Task: estimate the DFT-LDA result for La2Te2HF (P-6m2) (remark: without LO-TO splitting).
Answer: highest optical phonon frequency at Γ 884 cm-1

Q: What does PET-MAD-S 1.6 (machine-learned potential) give for AgBi2S3F (P21/m) (remark: without LO-TO splitting)?
A: The highest optical phonon frequency at Γ is 299 cm-1.

Task: estimate the SevenNet-0 (machine-learned potential) result for Pd$_5$Ni$_4$ (Immm) (remark: without LO-TO splitting).
Answer: highest optical phonon frequency at Γ 215 cm-1

Q: What does MACE-MPA-0 (machine-learned potential) give for YZrCo$_2$ (P4/mmm) (remark: without LO-TO splitting)?
A: The highest optical phonon frequency at Γ is 183 cm-1.

Task: estimate the DFT (PBEsol) result for LuAlC (Cmcm) (remark: without LO-TO splitting).
Answer: highest optical phonon frequency at Γ 631 cm-1

Q: What does r2SCAN meta-GGA give for HfZr (P$\bar{6}$m2) (+2% biaxial strain in the (0001) plane) (remark: without LO-TO splitting)?
A: The highest optical phonon frequency at Γ is 128 cm-1.

Q: What does DFT (PBEsol) give for Ag$_2$CdCl$_4$ (C2/m) (remark: without LO-TO splitting)?
A: The highest optical phonon frequency at Γ is 259 cm-1.

Task: estimate the rVV10 result for CTe$_2$ (Pbcn) (at 1 GPa) (remark: without LO-TO splitting).
Answer: highest optical phonon frequency at Γ 1055 cm-1